DFT results

Crystal & System & Method & Longest O bond length in the first coordination shell [Å] & Strain component in the direction normal to (010) [%] \\
\hline
sinoite (Si₂N₂O) & -1.5% isotropic strain within the (010) plane & GGA-PBE & 1.633 & 0.697 \\